Calculated properties

Calculations on Ba2Ti3MnAs4O2 in Fmmm, orthorhombic with DFT-PBEsol yield an average distance d_avg from Mn to the 2 nearest atoms of 1.979 angstrom.